Simulation summary

compound; symmetry; case; functional; calculated E_g^dir [eV]
C4H16Cl6N2Pt; Immm; at 2 GPa; r2SCANh; 3.295
CuAu2PO4; P1, no. 1; -; HSE; 1.508
BiInCs2I6; R-3, no. 148; -; TASK; 1.583
Mg2Pb3Se2Te3; R3m, no. 160; -; r²SCAN; 1.225
MoNiF6; R-3, no. 148; -; evGW@r2SCAN; 4.514
MoWO6; R3m, no. 160; (0001) biaxial strain, ε = -0.5%; r²SCAN; 2.235
Li4BaSe3; Cmcm, no. 63; -; HSE; 3.460
ZrHf4S5Se5; P3m1, no. 156; -; r2SCANh; 1.798
C8H6O4; P-1, no. 2; at a pressure of 4 GPa; r2SCAN+rVV10; 2.730
ZrSiSe4; I41/amd, no. 141; -; B1WC; 1.923
SbAlF6; R-3; -; evGW0@r2SCAN; 7.992
GaAl4BAs6; P3m1; -; GGA-PBEsol; 0.190